Computed values

The (10-10) facet of Fe3SiZr2 in P6_3/mmc, #194 (film thickness 12.8 Å) was studied in HSE06 hybrid DFT, where its theoretical band gap equals 0.0 eV. Within HSE06 hybrid DFT, the (010) surface of In3AlN2As2 in Cm (5.5 Å film) is found to have a theoretical band gap of 1.2 eV. Within HISS, the (010) surface of GaAlAsSb in Pmm2 (10.5 Å film) is found to have a theoretical band gap of 1.2 eV. Within HSE06 hybrid DFT, the (11-20) facet of Be2MgP2 in P-3m1, #164 (film thickness 7.3 Å) is found to have a theoretical band gap of 2.0 eV. Within HSE06 hybrid DFT, the (001) facet of AuBr4Rb in P2_1/c, #14 (film thickness 17.5 Å) is found to have a theoretical band gap of 2.5 eV. Within HSE06 hybrid DFT, the (100) facet of Pb3SeSn2Te4 in Imm2, #44 (film thickness 8.9 Å) is found to have a theoretical band gap of 1.0 eV. Within HSE06 hybrid DFT, AuNiPd2 in P4/mmm, #123 is found to have a theoretical band gap of 0.0 eV. Within HSE06 hybrid DFT, Se8SnW3 in P-3m1, #164 is found to have a theoretical band gap of 0.0 eV. In the lab, Cu2S4SiZn (Pmn21) shows a band gap of 3.04 eV (orthorhombic, wurtzite-derived). Within r2SCAN meta-GGA, wurtz-stannite Cu2S4SiZn is found to have a theoretical band gap of 1.8 eV. Within r2SCAN+D3(BJ), ordered Sn0.8Ge0.2Se2 in C2/m, #12 is found to have a theoretical band gap of 0.6 eV. Within HSE06 hybrid DFT, CoCu4Ni in Cm, #8 is found to have a theoretical band gap of 0.0 eV. Within DFT-LDA, the (010) facet of Pd3Rb2S4 in Fddd, #70 (film thickness 5.4 Å) (remark: doubtful: the gap is so narrow that the bands may be crossed or inverted) is found to have a theoretical band gap of 0.1 eV.